| Compound | Symmetry | Theory | Result | lab value |
|---|---|---|---|---|
| ordered Ga0.5Al0.5N | #33 | r²SCAN+rVV10 with independent particles and HSE06's gap, at 589 nm | birefringence at 589 nm, if that lies below the direct gap 0.035; refractive index at 589 nm, if that lies below the direct gap 2.15 | - |
| Sr2La2O5 | #64 | an independent-particle absorption spectrum (r²SCAN, shifted to HSE06's gap) | birefringence at 589 nm, if that lies below the direct gap 0.038; refractive index at 589 nm, if that lies below the direct gap 2.03; calculated height of the onset of absorption above the band gap 0.12 eV; birefringence at 589 nm 0.038; refractive index at 589 nm 2.034 | - |
| β-NaFeO2-type LiGaS2 | - | r²SCAN with independent particles and HSE06's gap, at 589 nm | birefringence at 589 nm, if that lies below the direct gap 0.020; refractive index at 589 nm, if that lies below the direct gap 2.22 | - |
| rutile GeO2 | P42/mnm | r²SCAN with independent particles and HSE06's gap, at 589 nm | birefringence at 589 nm, if that lies below the direct gap 0.075; refractive index at 589 nm, if that lies below the direct gap 1.94 | - |
| La2Sn2O7 pyrochlore | - | r²SCAN with independent particles and HSE06's gap, at 589 nm | birefringence at 589 nm, if that lies below the direct gap 0.000; refractive index at 589 nm, if that lies below the direct gap 2.02 | - |
| Bi2(SO4)3 | #148 | r²SCAN with independent particles and HSE06's gap, at 589 nm | birefringence at 589 nm, if that lies below the direct gap 0.013; refractive index at 589 nm, if that lies below the direct gap 1.69 | - |
| PbZr3O4F6 | Fm-3m | r²SCAN with independent particles and HSE06's gap, at 589 nm | birefringence at 589 nm, if that lies below the direct gap 0.000; refractive index at 589 nm, if that lies below the direct gap 1.99 | - |
| YSGG (Y3Sc2Ga3O12) | - | an independent-particle absorption spectrum (r²SCAN, shifted to HSE06's gap) | birefringence at 589 nm, if that lies below the direct gap 0.000; refractive index at 589 nm, if that lies below the direct gap 1.93; calculated height of the onset of absorption above the band gap 0.02 eV; birefringence at 589 nm 0.000; refractive index at 589 nm 1.932 | refractive index = 1.93 (garnet, at 1060 nm) |